Simulation summary

- AlGe (P-1): DFT-r2SCAN magnetization M 0.0 μB per atom
- VMnZn3N4 (P-42_1m): DFT-r2SCAN mean atomic volume 12 A^3/atom
- Ta2O7N (P4mm): r2SCAN+rVV10 magnetization M 0.1 μB per atom
- Sc2Hf2Fe5Co3 (P-6m2): DFT-r2SCAN ΔE_f -0.2 eV atom⁻¹
- Pd4Ni2Sc (Pmma): DFT-r2SCAN mean atomic volume 14 A^3/atom
- CoGdGe (P4/nmm): DFT-r2SCAN K_0 82 GPa
- BaCO3 (Pmmn): DD-r2SCANH with spin-orbit coupling calculated band gap E_g 8.4 eV
- ZrNbMoN5 (Pnma): DFT-r2SCAN ΔE_f -1.0 eV atom⁻¹
- BeLi2GeO4 (Pc): r2SCAN+rVV10 magnetization M 0.0 μB per atom
- Ag2CoGe2Te5 (R-3m): r2SCAN+rVV10 ΔE_f 0.0 eV atom⁻¹
- CuFe2Ge (P6_3/mmc): DFT-r2SCAN ΔE_f 0.2 eV atom⁻¹
- Rh2CoTe4 (Fd-3m): DFT-r2SCAN highest magnetic moment on any atom 1.89 μB, magnetization 0.00 T, ferromagnetic stabilization energy relative to the lowest competing magnetic order -119 meV per magnetic atom
- V4GaO10 (C2/m): DFT-r2SCAN (remark: the magnetic order is undecided) highest magnetic moment on any atom 0.23 μB, magnetization 0.00 T, Fermi-level spin polarization magnitude 0.00 %, ferromagnetic stabilization energy relative to the lowest competing magnetic order -1 meV per magnetic atom
- Au4S (P21/c): r2SCAN+rVV10 calculated band gap E_g 0.0 eV
- Zn2HfMg (P3): DFT-r2SCAN mean atomic volume 18 A^3/atom
- Cd3Be2O5 (Cmcm): DFT-r2SCAN ΔE_f -1.7 eV atom⁻¹
- Ti4Hf3Na2K3Te14 (P-3m1): DFT-r2SCAN ΔE_f -1.0 eV atom⁻¹
- W2HfO6 (P2_1/c): r2SCAN+rVV10 magnetization M 0.0 μB per atom
- K2Ba2SCl4 (P21/m): DFT-r2SCAN mean atomic volume 32 A^3/atom
- In2Ge3Sb2 (Pmn2_1): r2SCAN+rVV10 mean atomic volume 30 A^3/atom
- WBi2O7 (I4mm): r2SCAN+rVV10 mean atomic volume 17 A^3/atom
- NbCoF6 (I4/mmm): r2SCAN+U mean atomic volume 13 A^3/atom
- MgAlGeN3 (Cc): DFT-r2SCAN magnetization M 0.0 μB per atom
- BiCd2Br (Pna2_1): r2SCAN+rVV10 density ρ 6.12 g cm⁻³, E_compound − E_competing phases 133 meV/atom, cohesive energy E_c 1.93 eV atom⁻¹
- Cu2RuO5 (C2/c): DFT-r2SCAN mean atomic volume 10 A^3/atom
- Mo3Ge2 (P-1): DFT-r2SCAN ΔE_f -0.1 eV atom⁻¹
- GeMo2N4 (R3m): DFT-r2SCAN density ρ 6.94 g cm⁻³, E_compound − E_competing phases 136 meV/atom, cohesive energy E_c 5.19 eV atom⁻¹
- ReB2-type MnB2(10-11) surface: DFT-r2SCAN work function Φ 4.5 eV; vs experiment: MnB2 (P6/mmm): work function = 4.14 eV (thermionic emission)
- SnTiO2 (Cmc2_1): r2SCAN+U+rVV10 mean atomic volume 15 A^3/atom
- In2Ca3O6 (Cmcm), no spin: DFT-r2SCAN density ρ 5.09 g cm⁻³, cohesive energy E_c 5.13 eV atom⁻¹
- Fe3MnY2La2O12 (P2_1/c): DFT-r2SCAN ΔE_f -2.8 eV atom⁻¹
- InO (I4/mmm): r2SCAN+rVV10 calculated direct gap E_g^dir 1.13 eV